DFT results

rev-vdW-DF2//r²SCAN+rVV10 predicts that MoO2Br2 adsorbed on a full inhibitor layer of acetic acid (bound by AcOH + NH2* → C2H3O2* + NH3; 4.3 per nm²), less one molecule per cell, on a-Si$_{3}$N$_{4}$ slab terminated by NH$_{2}$ (4.3 nm⁻²) and NH (4.3 nm⁻²) (1.16 nm² cell) (remark: not checked against measurements; one patch of a glass that a learned potential made; the slab has a lower form) has a molecular adsorption energy (negative if bound) of -1.07 eV.

HSE predicts that Ti$_\text{i}$ in 4H-SiC [P6$_{3}$mc, hexagonal] (4H polytype, charge +3, spin 1/2, about Cs symmetry, nucleus: Si with 4 C at 1.77 to 2.04 Å and 1 Ti at 2.31 Å, 2.31 Å from the atom with the most spin, mean of 2 alike) has a net spin on the atom (in its Voronoi cell) of 0.012 electrons, a net s spin on the atom (in its PAW sphere) of -0.001 electrons and a net d spin on the atom (in its PAW sphere) of 0.005 electrons.

HSE predicts that Fe$_\text{Si}$ in alpha-quartz SiO$_{2}$ (charge -1, spin 5/2, about C2 symmetry, nucleus: Si with 4 O at 1.58 to 1.63 Å, 3.14 Å from the atom with the most spin, mean of 2 alike) (remark: the isotropic part lacks core polarization) has an isotropic ²⁹Si hyperfine coupling a of -5.31 MHz and an axial ²⁹Si hyperfine coupling b (A∥ = a + 2b) of -0.72 MHz.

rev-vdW-DF2//r²SCAN+rVV10 predicts that the reaction S (adatom) + Ge (top layer) → S (top layer) + Ge (adatom) (an adatom's exchange into the top layer) on clean Si(001)-2×1, with its top layer of Ge (2.36 nm² cell) (remark: not checked against measurements) has a reaction energy of -0.67 eV.

RPBE on rescaled r²SCAN geometries predicts that a pair of substitutional In and Rh atoms on the Cu sublattice of Cu [Fm$\bar{3}$m, cubic] (108-site supercell) (remark: not checked against measurements; only an order of magnitude, with no vibrational entropy) has a log10 of the equilibrium pairing constant (the pairs' concentration over the product of the lone atoms', all per host atom, in dilute solution at 100 °C) of 3.3 and a log10 of the equilibrium pairing constant (the pairs' concentration over the product of the lone atoms', all per host atom, in dilute solution at 400 °C) of 2.4.

optB88-vdW//rev-vdW-DF2 gives CCH$_{2}$CH$_{2}$CH(O)CHC* + O* -> CCHCH$_{2}$CH(O)CHC* + OH* on W (110) (remark: the same calculation in rev-vdW-DF2 missed its lab check) an activation barrier from the separately adsorbed reactants of 1.52 eV.

optB88-vdW//rev-vdW-DF2 predicts that the decomposition of surface-bound (CH$_{3}$)$_{3}$CNH$_{2}$ to surface-bound CH$_{3}$C(CH$_{2}$)(CH$_{3}$)NH$_{2}$ and hydrogen adatom on Mo(110) (remark: not checked against measurements) has a reaction energy (each species adsorbed separately) of -0.47 eV.

r²SCAN+rVV10//rev-vdW-DF2 predicts that the reaction Ru(C6H6)(chd)* → Ru(chd)* + C6H6* on Ru(0001) precovered with 5.0 O per nm² (1.59 nm² cell, chd: 1,3-cyclohexadiene) (remark: the same calculation in rev-vdW-DF2 missed its lab check on clean surfaces' barriers; the clean surface's value is doubtful; DFT didn't follow the whole path; the saddle is mainly another motion than the bond's breaking) has an energy of the transition state less that on the clean surface, both relative to the gas of 0.25 eV.

PBE0-D3(BJ) gives gaseous Cu(MeCp) a shortest Cu-C distance (centre to ligand) of 2.152 Å, a longest Cu-C distance (centre to ligand) of 2.171 Å, an intrinsic atomic orbital charge on the central Cu of 0.89 e and a Bader charge on the central Cu of 0.54 e.

r²SCAN on r²SCAN+rVV10 geometries gives the reaction Si-C + H2 → Si-H + H-C of one molecule with one Si-C bond in a-SiOC (9 at.% C, H-free, Si$_{42}$C$_{10}$O$_{64}$ supercell) (at the bond with the lowest transition state found) (remark: barely checked against measurements; the glass is a bond-switching model; probably about 0.2 eV too low, to judge by coupled cluster on molecules) an activation barrier (from the molecule's lowest state beside the bond) of 1.58 eV.

LC-ωPBE-D3(BJ)/SMD//B3LYP-D4 predicts that the H$_{2}$SO$_{4}$-assisted Si(OH)$_{3}$-NH$_{2}$ + H2O reaction (aqueous Si–N cleavage, silicon nitride cluster model) (3 further explicit waters, etchant at 1 mol/L, its parts already together, associative path) (remark: this method missed its lab check; the change with temperature is unreliable; ωB97M-V's Si-N barriers are far below those from measured etch rates) has a log10 of the Eyring rate per bond in s⁻¹ (80 °C, 1 mol/L of preassociated etchant) of 8.0 and a log10 of the Eyring rate per bond in s⁻¹ (160 °C, 1 mol/L of preassociated etchant) of 9.1.

RPBE on rescaled r²SCAN geometries gives F$_\text{i}$ in NiSi [Pnma, orthorhombic] (most stable site, F taken from F2 gas) (remark: not checked against measurements) a solution energy (without zero-point energy) of 0.85 eV and a solution energy (with zero-point energy from r2SCAN) of 0.88 eV.

transition-state theory on HSE06-D3(BJ)//r²SCAN+rVV10 predicts that the reaction O-H* + MoO2Cl2 → O-MoO2Cl* + HCl at a full inhibitor layer of (dimethylamino)trimethylsilane (bound by SiMe3(NMe2) + H* → SiC3H9* + C2H7N; 2.5 per nm²), less one molecule per cell, on amorphous HfO$_{2}$ with 6.7 OH/nm² (1.19 nm² cell, gas at 10 Pa) (remark: not checked against measurements; one patch of a glass that a learned potential made; with estimated vibrations) has a log10 of the net rate per site in s⁻¹, ignoring competing reactions (250 °C) of 4.2, a log10 of the net rate per site in s⁻¹, ignoring competing reactions (400 °C) of 4.2 and a log10 of the net rate per site in s⁻¹, ignoring competing reactions (550 °C) of 4.0.

HSE predicts that the β-Ga$_{2}$O$_{3}$ ($\bar{4}$01) twin boundary (remark: from thin grains and few k-points, so it can be tenths of an eV off; the two grains' band edges are offset, which narrows the gap) has a calculated band gap of 3.58 eV, a highest occupied level relative to the bulk valence band maximum of 0.28 eV and a lowest empty level relative to the bulk conduction band minimum of -0.08 eV.

HSE predicts that interstitial N in zinc-blende GaAs [F-43m] (in the lowest form on its migration path) (remark: the same calculation in r2SCAN missed its lab check) has a lowest principal value of the elastic dipole (positive if it expands the crystal) (charge 0) of -3.3 eV, a middle principal value of the elastic dipole (positive if it expands the crystal) (charge 0) of 6.5 eV and a highest principal value of the elastic dipole (positive if it expands the crystal) (charge 0) of 11.7 eV.

HSE06 on r²SCAN geometries gives an O atom (of a hydroxyl; neighbours Ga at 1.95 Å (which has 4 O), In at 2.24 Å (6 O), In at 2.57 Å (5 O); H at 0.969 Å; 0.97 Å from the defect) at interstitial H (charge +1; as a hydroxyl; nearest metals Ga at 2.5 Å, In at 2.6 Å, In at 2.8 Å, Zn at 2.8 Å and Ga at 2.8 Å) in InGaZnO$_{4}$ with an amorphous structure (remark: such values missed their lab check; a learned potential made the glass) a quadrupole coupling C_Q of ¹⁷O of -5.71 MHz and a field-gradient asymmetry η of 0.69.

r²SCAN-D4/SMD//B3LYP-D4 predicts that the aqueous-phase oxidation of Si(GeH$_{3}$)$_{3}$-GeH$_{3}$ (a cluster representing SiGe) at the Si-Ge bond by the HO$_{2}$⁻ ion (3 further explicit waters, etchant at 1 mol/L, multistep oxidation) (remark: this method missed its lab check; ωB97M-V's barriers for Ge and SiGe are far above those from measured etch rates) has a Gibbs energy barrier at 25 °C (largest rise from the reactants or any minimum reached first) of 41.7 kJ/mol and a log10 of the Eyring rate per bond in s⁻¹ (25 °C, 1 mol/L of etchant) of 5.5.

r²SCAN+rVV10 gives the reaction Si-H* + SiH2I2 → Si-SiH2I* + HI (ligand exchange on a hydrogen-ended surface) on Si(100)-(2×1):H, one H per surface dimer atom (1.18 nm² cell) a zero-point correction to the activation barrier (from the adsorbed state) of -0.06 eV, a zero-point correction to the transition-state energy (relative to the separated reactants) of -0.05 eV, a zero-point correction to the adsorption energy before reaction of 0.01 eV and a zero-point correction to the reaction energy (from the separated reactants to the separated products) of -0.08 eV.

r²SCAN+rVV10 gives Ge on Se's site in As2Se3 [C2/m] (on the 4i site with 3 As neighbours at a mean 2.64 Å) a distance from the Ge atom to its nearest neighbour, As (charge 0) of 2.51 Å, a displacement of the Ge atom from the lattice site (charge 0) of 0.70 Å, a distance from the Ge atom to its nearest neighbour, As (charge -2) of 2.53 Å and a displacement of the Ge atom from the lattice site (charge -2) of 0.19 Å.

r²SCAN predicts that a Nb$_\text{Zr}$-C$_\text{O}$ pair in monoclinic ZrO$_{2}$ [P2$_{1}$/c, monoclinic] (charge -1, at a 4-fold site of O, C1 symmetry, atom: the defect's C, with 1 Nb, 3 Zr and 3 O as neighbours) has a single-atom (Einstein) wavenumber (stiffest axis, with all other atoms held) of 827 cm-1, a single-atom (Einstein) wavenumber (middle axis, with all other atoms held) of 598 cm-1 and a single-atom (Einstein) wavenumber (softest axis, with all other atoms held) of 551 cm-1.

harmonic transition-state theory on r²SCAN+rVV10//rev-vdW-DF2 predicts that H$_{2}$_ads → 2 H_ads on Ir(111) (CH precoverage = 7.8 nm⁻²) (1.03 nm² cell) (remark: the same calculation in rev-vdW-DF2 missed its lab check on clean surfaces' barriers; a stray imaginary mode, so a lower structure may lie near; the saddle is mainly another motion than the bond's breaking) has a log10 of the forward rate constant in s⁻¹ (200 °C) of 9.5, a log10 of the forward rate constant in s⁻¹ (300 °C) of 9.9, a log10 of the forward rate constant in s⁻¹ (400 °C) of 10.2, a log10 of the backward rate constant in s⁻¹ (300 °C, per site at unit coverages) of 6.0 and a log10 of the reaction probability per collision from the gas (300 °C, if the layer doesn't block it) of -1.4.

GGA-PBEsol predicts that interstitial N at the (103)[010] symmetric tilt grain boundary in C11b WSi$_{2}$ (one solute atom per 1.00 nm²) (remark: not checked against measurements) has a segregation energy from an interstitial site in bulk WSi2 (negative if bound) (most stable site) of -1.41 eV.

RPBE gives Ag5 cluster on Ti(0001) (lowest form found, unreacted with the surface) (remark: the same calculation in r2SCAN+rVV10 missed its lab check; a larger cell may hold a lower, longer shape; the slab's magnetism may be an artefact) an energy to detach one atom as an isolated adatom of 0.10 eV.

r²SCAN gives polar orthorhombic (Pca21) ZrO$_{2}$ with Ni on 3.12% of the cation sites and compensating vacancies on 1.56% of the O sites (stress-free, one quasi-random Zr31NiO63 cell, single domain, axis 1 the long one and 3 along the polarization as counted from fluorite) (remark: not checked against measurements) an elastic constant C11 of 334 GPa, an elastic constant C22 of 371 GPa, an elastic constant C33 of 373 GPa, an elastic constant C23 of 125 GPa, an elastic constant C13 of 101 GPa and an elastic constant C12 of 129 GPa.